- Si2N2O (Cmc21), Al on Si's site next to a vacancy of O, charge -1, C1 symmetry: HSE06 at r2SCAN's lattice average distance between the defect Al atom and 3 neighboring N atoms 1.862 Å